First-principles data

[RPBE] one adsorbed Rh atom at an A-type step (square microfacet) of Rh(111) with an alternating Rh–Ru step edge (remark: the slab's magnetism may be an artefact; the added element's arrangement is assumed): adatom energy at the step bottom relative to the terrace = -1.079 eV